formula & case & functional & shortest bond length from Co to the ligand's carboxyl O [Å] & longest bond length from Co to the ligand's carboxyl O [Å] & bond length from Co to the ligand's amine N [Å] & shortest bond length from Co to water [Å] & longest bond length from Co to water [Å] \\
\hline
[Co(C₄H₅NO₄)(H₂O)₃](aq) & octahedral, quartet, ligand bound by 1 amine N and 2 carboxyl O; ligand, in any protonation state: L-aspartate & B3LYP-D4/C-PCM with no outer waters & 2.068 & 2.087 & 2.122 & 2.148 & 2.180 \\